{"formula": "FeCoNi2", "sg": "Pmm2", "case": "-2.4% biaxial strain in the (100) plane", "xc": "PBEsol", "total magnetic moment per atom [μ_B/atom]": 1.4}